Calculated properties

crystal; symmetry; case; functional; mean distance from Rb to its 9 nearest neighbours [Å]
ordered Cs0.5Rb0.5CuS0.5Se0.5; Amm2; 1/1 superlattice; HSE06; 3.664